| Crystal | Space group | System | Method | Remark | Surface energy [J/m²] |
|---|---|---|---|---|---|
| V₅Sb₄ | I4/m | (1 1 0) surface, 20.7 Å thick film | r2SCAN+D3(BJ)+SOC | doubtful: it includes the strain energy of another functional's geometry | 0.90 |
| Sc₃CoZn₂ | P4/mmm | (1 1 0) surface, 4.5 Å thick film | HISS | doubtful: it includes the strain energy of another functional's geometry | 1.58 |
| Ta2RuNiSi2 | R3m | (11-20) surface, 10.2 Å film | optB86b-vdW | doubtful: it includes the strain energy of another functional's geometry | 2.67 |
| Sc₂Cu₂Zn₃ | C2/m | (1 0 0) surface, 12.5 Å thick film | vdW-DF3-opt1 | doubtful: it includes the strain energy of another functional's geometry | 1.57 |
| AgIn₂Te₃I | Cm | (0 1 0) surface, 11.1 Å thick film | GGA-PBEsol | - | 0.34 |
| CaAs2 | Pnma | (001) surface, 20.7 Å film | DFT-LDA | doubtful: it includes the strain energy of another functional's geometry | 0.82 |
| BaPd₂Ge | R3̄m | (112̄0) surface, 6.5 Å thick film | GGA-PBEsol | - | 0.93 |
| BaInP | Pnma | (100) surface, 15.2 Å film | PET-OMat-S (machine-learned potential) | - | 0.64 |